r2SCAN run on KHS2O7 (P21/c) finished: 2p orbital population per O atom (occupied states) = 4.8, occupied O 2p band centre relative to the VBM = -2.87 eV